Crystal & Space group & Theory & Remark & Energy of mixing from CuNiO2 and CuAlO2 in the R-3m structure [meV/atom] \\
\hline
AlCu3Ni2O6 & C2/m, No. 12 & SCAN+rVV10 & doubtful: it includes the strain energy of another functional's geometry & -1.360 \\